compound	system	theory	d_mean(Nd), bond length [angstrom]	effective CN of O
polar orthorhombic (Pca21) HfO2 with Nd on 6.25% of the cation sites and compensating vacancies on 1.56% of the O sites	(111) film at 0% biaxial strain, one quasi-random Hf30Nd2O63 cell	r2SCAN+rVV10	2.345	3.3